Calculated properties

Formula	System	Functional	Remark	Energy of the transition state less that on the clean surface, both relative to the gas [eV]
the reaction AlCl3* → AlCl2* + Cl* on Al-terminated Al3Ti(110) precovered with 6.4 I per nm²	1.4 nm² cell	optB88-vdW//rev-vdW-DF2	the same calculation in rev-vdW-DF2 missed its lab check on clean surfaces' barriers; the layer has a lower arrangement that the search missed; the saddle has no imaginary mode on a rigid slab; getting through the layer probably has a higher barrier; the saddle is mainly another motion than the bond's breaking; it binds differently on the clean surface	2.50
dissociation of adsorbed H2O into adsorbed OH and H on (CH3)3CN-precovered Mo(110) (2.9 (CH3)3CN per nm²)	slab area 1.75 × 10⁻¹⁴ cm² per cell	RPBE//rev-vdW-DF2	the clean surface's cell may differ in width	0.24
the reaction Si3H8* + I* → SiH3SiH2SiH2* + HI* on Si-terminated Mo3Si(110) precovered with 5.9 I per nm²	1.35 nm² cell	r2SCAN+rVV10//rev-vdW-DF2	the same calculation in rev-vdW-DF2 missed its lab check on clean surfaces' barriers; the layer rearranges into a higher form than its reference, and a lower one may exist; it binds differently on the clean surface	4.09
reaction Si3H8* → SiH3SiH2* + SiH3* on Ru/Si-terminated CsCl-type RuSi(110) precovered with 6.2 CO per nm²	slab area 0.97 × 10⁻¹⁴ cm² per cell	RPBE//rev-vdW-DF2	the barrier may be too high, as the path starts above the reactants' lowest state; the saddle has no imaginary mode on a rigid slab; the surface itself rearranges; the clean surface was searched harder than the layer	2.82